Formula & Space group & Functional & Remark & Energy of formation [eV/atom] \\
\hline
Mo$_{4}$TiSSe$_{9}$ & P3m1, #156 & DFT-PBEsol & doubtful: it includes the strain energy of another functional's geometry & -0.58 \\
MnFeCo$_{3}$Ni$_{3}$ & Amm2, #38 & DFT-r2SCAN & doubtful: it includes the strain energy of another functional's geometry & -0.07 \\